Task: estimate the DFT (r2SCAN) result for the (100) surface plane of monoclinic Nb₄Pt (space group C2/m) (13.2 Å film).
Answer: DOS within ~0.2 eV of EF 1.017 states/eV per atom

Task: estimate the DFT (r2SCAN) result for the (110) surface of Nb4W5Mo (space group P4/mmm) (9.0 Å film) (remark: doubtful).
Answer: DOS within ~0.2 eV of EF 0.691 states/eV per atom

Task: estimate the BEEF-vdW result for the (101̄0) surface plane of hexagonal MnAl₆Si₂ (space group P6̄2m) (17.7 Å film).
Answer: DOS within ~0.2 eV of EF 0.396 states/eV per atom

Q: What does HSE03 give for the (110) surface of TiCu2Ga (space group Fm-3m) (8.4 Å film)?
A: The DOS within ~0.2 eV of EF is 0.426 states/eV per atom.